L12 TaCo3, Bi replacing Ta (Bi_Ta), 1/8 substitution by GGA-PBEsol -> average DOS within approximately ±0.4 eV of the Fermi level 1.143 states/eV per atom
ZrTi5C6 (C2/m), P substituting for C (site 1 of 2), 1 in 18 by HISS -> average DOS within approximately ±0.4 eV of the Fermi level 0.097 states/eV per atom
Mo3Si4 (I4/mmm), neutral Si vacancy (10-fold site), 35-atom cell by HSE -> average DOS within approximately ±0.4 eV of the Fermi level 0.238 states/eV per atom
SrLa4Pt4, (100) film, about 10 Å thick (on the ordered crystal's own axes), with Y for the outermost La by HISS -> work function 3.09 eV
corundum-type Ti2O3 (R-3c), Cr substituting for Ti, 12.5% Cr by GGA-PBEsol -> average DOS within approximately ±0.4 eV of the Fermi level 0.556 states/eV per atom, electron spin polarization in an energy window around E_F 6.67 %, total magnetic moment per cell 2.346 Bohr magnetons, highest spin moment of any atom 2.120 Bohr magnetons
Sc3PtGa5 (P-62m), (10-10) surface, 5.7 Å film by r2SCAN+SOC -> average DOS within approximately ±0.2 eV of the Fermi level 0.960 states/eV per atom
In2SnTe (I-42d), Ge replacing Sn (Ge_Sn), 1/8 substitution by HSE (remark: doubtful: it includes the strain energy of another functional's geometry) -> substitution energy E_sub 0.03 eV
(100)-oriented Zr2Co2Cu surface (P4/mbm), 13.2 Å slab by r²SCAN -> average DOS within approximately ±0.2 eV of the Fermi level 1.013 states/eV per atom
(110)-oriented LiGaSi surface (F-43m), 16.4 Å slab by r2SCAN+D3(BJ)-ATM+SOC (remark: doubtful) -> work function 4.10 eV
(11-20)-oriented SrFeO6I surface (P312), 10.4 Å slab by HSE (remark: not the ground state) -> ionisation energy 7.31 eV
HfMoSb4 (Cm), neutral native Sb interstitial (Sb_i), 48-atom supercell, referenced to the pure elements by r2SCAN+D3(BJ) -> E_form 4.18 eV
LaCrAs2 (R-3m) by r²SCAN -> formation enthalpy -1.04 eV/atom
Ti5Te8 (C2/m), neutral Ti interstitial, 26-atom cell by r²SCAN -> average DOS within approximately ±0.4 eV of the Fermi level 0.885 states/eV per atom
W2V2S5Te3 (P3m1) by PBEsol+DMFT -> largest screened d-shell local moment in the paramagnetic phase 0.618 Bohr magnetons, max. instantaneous d moment 1.908 Bohr magnetons
Cu2MoCl6 (R3), sheet, 1 layer by HSE06+D3(BJ) -> highest spin moment of any atom 1.601 Bohr magnetons
Fe3Co4NiB4 (Cmm2), neutral Fe antisite on the Co site (Fe_Co) (next to 4 B, 3 Co, 5 Fe and 3 Ni), 36-atom host supercell by r²SCAN -> average DOS within approximately ±0.4 eV of the Fermi level 0.546 states/eV per atom, electron spin polarization in an energy window around E_F -54.15 %, total magnetic moment per cell 39.32 Bohr magnetons, highest spin moment of any atom 2.626 Bohr magnetons
Pt4CuSn (C2/m), (100) surface, 6.6 Å film by r²SCAN -> average nearest-neighbor distance ⟨d_NN⟩ 2.636 Å, distance between the top and bottom atomic planes of the slab 4.750 Å, shortest nearest-neighbor distance 2.593 Å
Co2Ni3 (I4/mmm) by EAM (force field) -> B_0 188 GPa
V3W5 (Im-3m), Ti replacing W (Ti_W) (next to 6 V and 2 W), 1/20 substitution by r²SCAN -> substitution energy E_sub 0.31 eV
(010)-oriented Al3B2P4As surface (Cm), 5.3 Å slab by HISS+SOC (remark: doubtful: it includes the strain energy of another functional's geometry) -> surface energy σ 1.11 J/m2
Ga2AlIn3N6 (P1) by r²SCAN -> harmonic mean of the directional hole effective masses 0.310 m0, median energy of optical transitions 6.527 eV, excess enthalpy over a mechanical mixture of Cc GaAl2N3 and Cc GaIn2N3 26.01 meV per atom
Rb2Zn2OS2 (C2/m), neutral Rb-site vacancy (V_Rb), 28-atom supercell, referenced to the pure elements by optB88-vdW (remark: doubtful: it includes the strain energy of another functional's geometry) -> E_form 3.57 eV
Hf3S2SeTe3 (R3), sheet, 2 layers by optB88-vdW (remark: doubtful) -> ionisation energy 4.81 eV
TiTaCo2Al4 (Pmm2) by GGA-PBEsol -> average DOS within approximately ±0.4 eV of the Fermi level 0.537 states/eV per atom